Computed values

## Y4Ru3Pt in P4/mmm
r2SCAN results
Y 4d electron count per atom (filled states): 2.0
band center ε_4d − E$_{F}$ of occupied Y states: -2.02 eV
Ru 4d electron count per atom (filled states): 7.5
band center ε_4d − E$_{F}$ of occupied Ru states: -1.44 eV
Pt 5d electron count per atom (filled states): 8.9
band center ε_5d − E$_{F}$ of occupied Pt states: -3.49 eV

## CsPa2O6 in Fd-3m
r2SCAN results
O 2p electron count per atom (filled states): 4.6
band center ε_2p − E$_{F}$ of occupied O states: -1.74 eV

## GaSe$_{8}$Ti$_{4}$ in R$\bar{3}$m
r2SCAN results
Ga 4s electron count per atom (filled states): 1.6
band center ε_4s − E$_{F}$ of occupied Ga states: -4.73 eV
Ga 4p electron count per atom (filled states): 1.3
Ti 3d electron count per atom (filled states): 2.7
band center ε_3d − E$_{F}$ of occupied Ti states: -3.01 eV
Se 4p electron count per atom (filled states): 4.5

## Ag2PbMgCl6 in R3
r2SCAN+rVV10 results
Ag 4d electron count per atom (filled states): 9.9
occupied Ag 4d band center relative to the valence band maximum: -1.76 eV
Pb 6s electron count per atom (filled states): 2.0
occupied Pb 6s band center relative to the valence band maximum: -6.63 eV
Pb 6p electron count per atom (filled states): 1.2
Cl 3p electron count per atom (filled states): 5.6

## AuGaIn in F$\bar{4}$3m
r2SCAN results
Au 5d electron count per atom (filled states): 9.5
band center ε_5d − E$_{F}$ of occupied Au states: -5.49 eV
In 5s electron count per atom (filled states): 1.2
band center ε_5s − E$_{F}$ of occupied In states: -5.72 eV
In 5p electron count per atom (filled states): 1.9
band center ε_5p − E$_{F}$ of occupied In states: -3.94 eV

## K3InP2 in Ibam
r2SCAN+rVV10 results
K 3p electron count per atom (filled states): 6.0
occupied K 3p band center relative to the valence band maximum: -14.45 eV
In 5s electron count per atom (filled states): 1.0
occupied In 5s band center relative to the valence band maximum: -5.40 eV
In 5p electron count per atom (filled states): 1.9
P 3p electron count per atom (filled states): 4.4

## LaSc5In3 in P-62m
r2SCAN results
La 5d electron count per atom (filled states): 2.7
band center ε_5d − E$_{F}$ of occupied La states: -1.42 eV
La 4f electron count per atom (filled states): 0.1
band center ε_4f − E$_{F}$ of occupied La states: -0.86 eV
Sc 3d electron count per atom (filled states): 1.7
band center ε_3d − E$_{F}$ of occupied Sc states: -1.21 eV

## CrGa$_{2}$IrRh$_{4}$ in P4/mmm
r2SCAN results
Cr 3d electron count per atom (filled states): 4.9
band center ε_3d − E$_{F}$ of occupied Cr states: -2.21 eV
Rh 4d electron count per atom (filled states): 8.3
band center ε_4d − E$_{F}$ of occupied Rh states: -2.85 eV
Ir 5d electron count per atom (filled states): 7.8
band center ε_5d − E$_{F}$ of occupied Ir states: -3.09 eV

## FeC$_{6}$O$_{4}$Cl$_{2}$·3H$_{2}$O in C2/c
r2SCAN+U+rVV10 results
Fe 3d electron count per atom (filled states): 6.1
occupied Fe 3d band center relative to the valence band maximum: -3.49 eV
H 1s electron count per atom (filled states): 0.4
occupied H 1s band center relative to the valence band maximum: -8.87 eV
C 2p electron count per atom (filled states): 2.2
occupied C 2p band center relative to the valence band maximum: -6.57 eV

## YPt2Cu2 in I4/mmm
r2SCAN results
Y 4d electron count per atom (filled states): 1.9
band center ε_4d − E$_{F}$ of occupied Y states: -3.17 eV
Pt 5d electron count per atom (filled states): 9.1
band center ε_5d − E$_{F}$ of occupied Pt states: -3.36 eV
Cu 3d electron count per atom (filled states): 9.8
band center ε_3d − E$_{F}$ of occupied Cu states: -2.65 eV

## Co$_{2}$GaSc$_{2}$ in Immm
r2SCAN results
Ga 4p electron count per atom (filled states): 2.7
band center ε_4p − E$_{F}$ of occupied Ga states: -2.83 eV

## vaterite CCaO$_{3}$ in C2/c
r2SCAN results
C 2p electron count per atom (filled states): 1.4
occupied C 2p band center relative to the valence band maximum: -5.84 eV
O 2p electron count per atom (filled states): 4.9
occupied O 2p band center relative to the valence band maximum: -3.00 eV